Simulation summary

| formula | symmetry | case | functional | remark | eigenvalue of A(²⁹Si) closest to zero [MHz] | middle principal silicon-29 HFC value by magnitude [MHz] | largest-magnitude principal component of A(²⁹Si) [MHz] |
|---|---|---|---|---|---|---|---|
| 4H-SiC | P63mc | Ti on Si's site next to interstitial H, 4H polytype, charge 0, spin 1/2, on the quasi-cubic site of Si, about Cs symmetry, nucleus: Si with 4 C at 1.88 to 1.91 Å, 3.39 Å from the atom with the most spin | HSE06 | this charge is never the stable one; the isotropic part lacks core polarization | -13.8 | -13.9 | -16.7 |
| zinc-blende Si$_{0.5}$Ge$_{0.5}$ | - | Au dopant on a Si site (Au$_{\mathrm{Si}}$), an ordered alloy, charge +1, spin 1, about C1 symmetry, nucleus: Si with 4 Ge at 2.38 to 2.42 Å, 3.98 Å from the atom with the most spin | HSE06 | the ground state is unsure; the isotropic part lacks core polarization | -2.89 | -3.46 | -8.72 |
| elemental silicon-I | - | Be interstitial defect (Be$_{\mathrm{i}}$), charge +1, spin 1/2, about D3d symmetry, nucleus: Si with 1 Be at 2.30 Å and 4 Si at 2.35 to 2.43 Å, 2.3 Å from the atom with the most spin, mean of 6 alike | HSE06 | the isotropic part lacks core polarization | 5.20 | 9.10 | 9.50 |